First-principles data

formula	case	functional	mean Bader charge of Zr [e]	mean Bader charge of O [e]
oxygen-deficient ferroelectric o-phase ZrO2 (Pca2_1), uncompensated, O-site vacancy fraction 1.56%	lattice-matched to the (001) plane of the polar phase at -2% biaxial strain, in its own lowest-energy orientation, Zr32O63 supercell	r2SCAN+rVV10	2.65	-1.35